Simulation summary

When the surface step Ti(NH)Cl2* + H* → Ti(NH)Cl* + HCl* on the N/Ti-terminated (100) face of TiN is calculated with harmonic transition-state theory on RPBE//rev-vdW-DF2 (remark: the path may rise further; a much lower path may exist; only an estimate, as no saddle converged; a reactant or product has no intact minimum), the log10 of the forward rate constant in s⁻¹ (200 °C, per site at unit coverages) is -17.7, the log10 of the forward rate constant in s⁻¹ (300 °C, per site at unit coverages) is -12.5 and the log10 of the forward rate constant in s⁻¹ (400 °C, per site at unit coverages) is -8.9. We ran harmonic transition-state theory on optB88-vdW//rev-vdW-DF2 on the reaction Mo((CH3)3CN)* + O* → Mo(CH3C(CH2)(CH3)N)* + OH* on Mo(111) (remark: the same calculation in rev-vdW-DF2 missed its lab check on barriers) and found that its log10 of the forward rate constant in s⁻¹ (200 °C, per site at unit coverages) is 2.0, its log10 of the forward rate constant in s⁻¹ (300 °C, per site at unit coverages) is 3.9, its log10 of the forward rate constant in s⁻¹ (400 °C, per site at unit coverages) is 5.2 and its log10 of the backward rate constant in s⁻¹ (300 °C, per site at unit coverages) is 8.7. We ran harmonic transition-state theory on RPBE//rev-vdW-DF2 on *CH3CHC(O)CHCHCHCH + *O → *CH2CHC(O)CHCHCHCH + *OH on Ni(111) (remark: close to its periodic image, so may depend on the cell's size) and found that its log10 of the forward rate constant in s⁻¹ (200 °C, per site at unit coverages) is 1.8, its log10 of the forward rate constant in s⁻¹ (300 °C, per site at unit coverages) is 3.7, its log10 of the forward rate constant in s⁻¹ (400 °C, per site at unit coverages) is 5.1 and its log10 of the backward rate constant in s⁻¹ (300 °C, per site at unit coverages) is 5.2. We ran harmonic transition-state theory on r2SCAN+rVV10//rev-vdW-DF2 on the reaction Mo((CH3)3CN)2(N(CH3)2)(NH2)* + H* → Mo((CH3)3CN)2(NH2)* + HN(CH3)2* on Mo/N-terminated β-Mo2N(001) (remark: the same calculation in rev-vdW-DF2 missed its lab check on barriers; the program warned about an electronic state; the saddle is only one stage's, and another may be higher; DFT didn't follow the whole path) and found that its log10 of the forward rate constant in s⁻¹ (200 °C, per site at unit coverages) is -6.4, its log10 of the forward rate constant in s⁻¹ (300 °C, per site at unit coverages) is -3.0, its log10 of the forward rate constant in s⁻¹ (400 °C, per site at unit coverages) is -0.6 and its log10 of the backward rate constant in s⁻¹ (300 °C, per site at unit coverages) is 4.4. We ran harmonic transition-state theory on r2SCAN+rVV10//rev-vdW-DF2 on the bond-breaking step that turns adsorbed HCHO into adsorbed HCO plus hydrogen adatom on Co/Si-terminated CoSi(100) (remark: the same calculation in rev-vdW-DF2 missed its lab check on barriers; the slab's lower magnetic state isn't used) and found that its log10 of the forward rate constant in s⁻¹ (200 °C) is 9.8, its log10 of the forward rate constant in s⁻¹ (300 °C) is 10.4, its log10 of the forward rate constant in s⁻¹ (400 °C) is 10.8, its log10 of the backward rate constant in s⁻¹ (300 °C, per site at unit coverages) is 11.0 and its log10 of the reaction probability per collision from the gas (300 °C) is 0.0. When the reaction Ru(CH3C(O)CHC(CH2)O)(acac)(CO)2* → Ru(acac)(CO)2* + CH3C(O)CHC(CH2)O* on Ru(0001) (acac: acetylacetonate) is calculated with harmonic transition-state theory on rev-vdW-DF2 (remark: this method missed its lab check on barriers; no saddle, as the path falls straight to the products), the log10 of the forward rate constant in s⁻¹ (200 °C) is 7.9, the log10 of the forward rate constant in s⁻¹ (300 °C) is 8.6, the log10 of the forward rate constant in s⁻¹ (400 °C) is 9.1 and the log10 of the backward rate constant in s⁻¹ (300 °C, per site at unit coverages) is 4.0. When SiHBr_ads → SiH_ads + Br_ads on silicon-terminated TaSi2(10-12) is calculated with harmonic transition-state theory on r2SCAN+rVV10//rev-vdW-DF2 (remark: the same calculation in rev-vdW-DF2 missed its lab check on barriers; the surface itself rearranges), the log10 of the forward rate constant in s⁻¹ (200 °C) is 6.3, the log10 of the forward rate constant in s⁻¹ (300 °C) is 7.5 and the log10 of the forward rate constant in s⁻¹ (400 °C) is 8.3. We ran harmonic transition-state theory on r2SCAN+rVV10//rev-vdW-DF2 on H loss from SiH4* to give SiH3* and H* on the Si-terminated (10-11) facet of hexagonal-phase MoSi2 (remark: the same calculation in rev-vdW-DF2 missed its lab check on barriers; the saddle is mainly another motion than the bond's breaking) and found that its log10 of the forward rate constant in s⁻¹ (200 °C) is 8.9, its log10 of the forward rate constant in s⁻¹ (300 °C) is 9.4, its log10 of the forward rate constant in s⁻¹ (400 °C) is 9.7, its log10 of the backward rate constant in s⁻¹ (300 °C, per site at unit coverages) is 0.4 and its log10 of the reaction probability per collision from the gas (300 °C) is -2.3. When the reaction CHOH* → CH* + OH* on Si-terminated Mo3Si(110) is calculated with harmonic transition-state theory on optB88-vdW//rev-vdW-DF2 (remark: the same calculation in rev-vdW-DF2 missed its lab check on barriers), the log10 of the forward rate constant in s⁻¹ (200 °C) is 9.8, the log10 of the forward rate constant in s⁻¹ (300 °C) is 10.5, the log10 of the forward rate constant in s⁻¹ (400 °C) is 10.9 and the log10 of the backward rate constant in s⁻¹ (300 °C, per site at unit coverages) is -0.1. We ran harmonic transition-state theory on rev-vdW-DF2 on the reaction Ir(CH3C(O)CHC(CH2)O)(acac)* → Ir(acac)* + CH3C(O)CHC(CH2)O* on Al/Ir-terminated IrAl(110) (acac: acetylacetonate) (remark: this method missed its lab check on barriers; the barrier may be far too high, as the path may not begin at the reactant's lowest pose; DFT didn't follow the whole path) and found that its log10 of the forward rate constant in s⁻¹ (200 °C) is -4.0, its log10 of the forward rate constant in s⁻¹ (300 °C) is -1.0, its log10 of the forward rate constant in s⁻¹ (400 °C) is 1.1 and its log10 of the backward rate constant in s⁻¹ (300 °C, per site at unit coverages) is -2.4. We ran harmonic transition-state theory on r2SCAN+rVV10//rev-vdW-DF2 on the reaction Ni(PF3)3* → Ni(PF3)2* + PF3* on Ni/Si-terminated NiSi(111) (remark: the same calculation in rev-vdW-DF2 missed its lab check on barriers; an earlier saddle may be higher) and found that its log10 of the forward rate constant in s⁻¹ (200 °C) is 7.8, its log10 of the forward rate constant in s⁻¹ (300 °C) is 8.6, its log10 of the forward rate constant in s⁻¹ (400 °C) is 9.1 and its log10 of the backward rate constant in s⁻¹ (300 °C, per site at unit coverages) is 1.4. We ran harmonic transition-state theory on rev-vdW-DF2 on Ir(CH2CHCH2)* → Ir(CH2CHCH)* + H* on Ir(111) (remark: this method missed its lab check on barriers) and found that its log10 of the forward rate constant in s⁻¹ (200 °C) is 4.0, its log10 of the forward rate constant in s⁻¹ (300 °C) is 5.5, its log10 of the forward rate constant in s⁻¹ (400 °C) is 6.5 and its log10 of the backward rate constant in s⁻¹ (300 °C, per site at unit coverages) is 7.5. When the formation of iPr-amd* and SiH2* from SiH2N(C(CH3)(NCH(CH3)2))(CH(CH3)2)* on the CoSi2(111) surface terminated by Si atoms (iPr-amd: N,N'-diisopropylacetamidinate) is calculated with harmonic transition-state theory on RPBE//rev-vdW-DF2, the log10 of the forward rate constant in s⁻¹ (200 °C) is 1.9, the log10 of the forward rate constant in s⁻¹ (300 °C) is 3.9, the log10 of the forward rate constant in s⁻¹ (400 °C) is 5.2 and the log10 of the backward rate constant in s⁻¹ (300 °C, per site at unit coverages) is 6.7. We ran harmonic transition-state theory on RPBE//rev-vdW-DF2 on the reaction AlH(CH3)2* + TaI5* → AlH(CH3)2I* + TaI4* on the Al-terminated Al3Ta(110) surface (remark: only an estimate, as no saddle converged) and found that its log10 of the forward rate constant in s⁻¹ (200 °C, per site at unit coverages) is 2.6, its log10 of the forward rate constant in s⁻¹ (300 °C, per site at unit coverages) is 4.2, its log10 of the forward rate constant in s⁻¹ (400 °C, per site at unit coverages) is 5.4 and its log10 of the backward rate constant in s⁻¹ (300 °C, per site at unit coverages) is -6.8. We ran harmonic transition-state theory on optB88-vdW//rev-vdW-DF2 on the H-elimination step cyclo[CH2CH2CH2CH2CH2]* → cyclo[CH2CH2CH2CH2CH]* + H* on an Cu(111) slab (remark: the same calculation in rev-vdW-DF2 missed its lab check on barriers) and found that its log10 of the forward rate constant in s⁻¹ (200 °C) is -2.5, its log10 of the forward rate constant in s⁻¹ (300 °C) is 0.0, its log10 of the forward rate constant in s⁻¹ (400 °C) is 1.8, its log10 of the backward rate constant in s⁻¹ (300 °C, per site at unit coverages) is 8.9 and its log10 of the reaction probability per collision from the gas (300 °C) is -10.9. When splitting of chemisorbed or physisorbed Al(CH3)2 into Al(CH3)* + CH3* on aluminum-terminated θ-CuAl2(001) is calculated with harmonic transition-state theory on r2SCAN+rVV10//rev-vdW-DF2 (remark: the same calculation in rev-vdW-DF2 missed its lab check on barriers), the log10 of the forward rate constant in s⁻¹ (200 °C) is 11.3, the log10 of the forward rate constant in s⁻¹ (300 °C) is 11.6, the log10 of the forward rate constant in s⁻¹ (400 °C) is 11.8 and the log10 of the backward rate constant in s⁻¹ (300 °C, per site at unit coverages) is 9.4. We ran harmonic transition-state theory on r2SCAN+rVV10//rev-vdW-DF2 on the reaction Rh(MeCp)* → Rh* + (MeCp)* on Rh(211) (remark: the same calculation in rev-vdW-DF2 missed its lab check on barriers; the slab's lower magnetic state isn't used) and found that its log10 of the forward rate constant in s⁻¹ (200 °C) is 7.2, its log10 of the forward rate constant in s⁻¹ (300 °C) is 8.1, its log10 of the forward rate constant in s⁻¹ (400 °C) is 8.8 and its log10 of the backward rate constant in s⁻¹ (300 °C, per site at unit coverages) is 9.3. We ran harmonic transition-state theory on rev-vdW-DF2 on CH2C(O)CHCC(a) → CCCHCO(a) + CH2(a) on the cobalt (0001) surface (remark: this method missed its lab check on barriers) and found that its log10 of the forward rate constant in s⁻¹ (200 °C) is 7.2, its log10 of the forward rate constant in s⁻¹ (300 °C) is 8.3, its log10 of the forward rate constant in s⁻¹ (400 °C) is 9.0 and its log10 of the backward rate constant in s⁻¹ (300 °C, per site at unit coverages) is 9.8. When the reaction W((CH3)3CN)(N(CH3)2)* → W((CH3)3CN)* + N(CH3)2* on W(110) is calculated with harmonic transition-state theory on rev-vdW-DF2 (remark: this method missed its lab check on barriers), the log10 of the forward rate constant in s⁻¹ (200 °C) is 0.3, the log10 of the forward rate constant in s⁻¹ (300 °C) is 2.5 and the log10 of the forward rate constant in s⁻¹ (400 °C) is 4.1. We ran harmonic transition-state theory on optB88-vdW//rev-vdW-DF2 on SiClI* dissociation to SiI* + Cl* on Si-terminated RhSi(011), a MnP-type structure indexed with b < a < c (remark: the same calculation in rev-vdW-DF2 missed its lab check on barriers) and found that its log10 of the forward rate constant in s⁻¹ (200 °C) is 8.9, its log10 of the forward rate constant in s⁻¹ (300 °C) is 9.6, its log10 of the forward rate constant in s⁻¹ (400 °C) is 10.1 and its log10 of the backward rate constant in s⁻¹ (300 °C, per site at unit coverages) is 9.5. We ran harmonic transition-state theory on optB88-vdW//rev-vdW-DF2 on the reaction Ti(N(CH3)2)* → Ti(CH3NCH2)* + H* on Si/Ti-terminated C54-TiSi2(131) (axes a < b < c) (remark: the same calculation in rev-vdW-DF2 missed its lab check on barriers; the barrier may be too low, as DFT didn't follow the whole path) and found that its log10 of the forward rate constant in s⁻¹ (200 °C) is 7.1, its log10 of the forward rate constant in s⁻¹ (300 °C) is 8.0, its log10 of the forward rate constant in s⁻¹ (400 °C) is 8.7 and its log10 of the backward rate constant in s⁻¹ (300 °C, per site at unit coverages) is 9.6. When the surface reaction NH2* + O* → NH* + OH* on the Al-terminated Al3Ti(110) surface is calculated with harmonic transition-state theory on RPBE//rev-vdW-DF2, the log10 of the forward rate constant in s⁻¹ (200 °C, per site at unit coverages) is 4.0, the log10 of the forward rate constant in s⁻¹ (300 °C, per site at unit coverages) is 5.5, the log10 of the forward rate constant in s⁻¹ (400 °C, per site at unit coverages) is 6.6 and the log10 of the backward rate constant in s⁻¹ (300 °C, per site at unit coverages) is 9.9. We ran harmonic transition-state theory on optB88-vdW//rev-vdW-DF2 on the reaction HfCpN* → HfN* + (Cp)* on Hf/N-terminated HfN(100) (remark: the same calculation in rev-vdW-DF2 missed its lab check on barriers; the program warned about an electronic state; DFT didn't follow the whole path) and found that its log10 of the forward rate constant in s⁻¹ (200 °C) is 4.3, its log10 of the forward rate constant in s⁻¹ (300 °C) is 5.8, its log10 of the forward rate constant in s⁻¹ (400 °C) is 6.8 and its log10 of the backward rate constant in s⁻¹ (300 °C, per site at unit coverages) is 9.0. When the elementary step SiF2* → SiF* + F* on the Ni-terminated (100) surface of δ-Ni2Si (axes b < a < c) is calculated with harmonic transition-state theory on r2SCAN+rVV10//rev-vdW-DF2 (remark: the same calculation in rev-vdW-DF2 missed its lab check on barriers), the log10 of the forward rate constant in s⁻¹ (200 °C) is 2.4, the log10 of the forward rate constant in s⁻¹ (300 °C) is 4.2, the log10 of the forward rate constant in s⁻¹ (400 °C) is 5.4, the log10 of the backward rate constant in s⁻¹ (300 °C, per site at unit coverages) is 10.3 and the log10 of the reaction probability per collision from the gas (300 °C) is 0.0. We ran harmonic transition-state theory on RPBE//rev-vdW-DF2 on Ni(CH2CHCH2)2_ads → Ni(CH2CHCH2)(CH2CHCH)_ads + H_ads on silicon-terminated NiSi2(111) and found that its log10 of the forward rate constant in s⁻¹ (200 °C) is -0.3, its log10 of the forward rate constant in s⁻¹ (300 °C) is 2.0, its log10 of the forward rate constant in s⁻¹ (400 °C) is 3.7, its log10 of the backward rate constant in s⁻¹ (300 °C, per site at unit coverages) is 3.1 and its log10 of the reaction probability per collision from the gas (300 °C) is -3.3. We ran harmonic transition-state theory on RPBE//rev-vdW-DF2 on the surface reaction Ta(NH2)Cl2(ads) → Ta(HCl)(NH)Cl(ads) on N-terminated ε-TaN(10-11) and found that its log10 of the forward rate constant in s⁻¹ (200 °C) is -12.8, its log10 of the forward rate constant in s⁻¹ (300 °C) is -8.1, its log10 of the forward rate constant in s⁻¹ (400 °C) is -4.8 and its log10 of the backward rate constant in s⁻¹ (300 °C) is 1.9. We ran harmonic transition-state theory on optB88-vdW//rev-vdW-DF2 on the reaction Pt(MeCp)(CH3)2* → Pt(MeCp)(CH3)* + CH3* on Si-terminated PtSi(011) (axes b < a < c) (remark: the same calculation in rev-vdW-DF2 missed its lab check on barriers; the barrier may be far too high, as the path may not begin at the reactant's lowest pose) and found that its log10 of the forward rate constant in s⁻¹ (200 °C) is 4.7, its log10 of the forward rate constant in s⁻¹ (300 °C) is 6.2, its log10 of the forward rate constant in s⁻¹ (400 °C) is 7.3 and its log10 of the backward rate constant in s⁻¹ (300 °C, per site at unit coverages) is -4.6.